Calculated properties

* baddeleyite-type hafnia, N substitutional on O (NO), oxygen site having 3 hafnium neighbours, mean distance 2.08 Å, excess of spin-up over spin-down worth 0 μB at charge +3 and 1 μB at charge +2, charge +3 relaxed to a metastable form: r2SCAN (remark: one charge is never the lowest (negative U); a lower electronic state was found; one charge would lose its carrier to a band; the host also self-traps holes; such barriers missed their lab check, and real ones can be far lower) classical capture barrier from the configuration-coordinate curves (hole capture at charge +2) 0.35 eV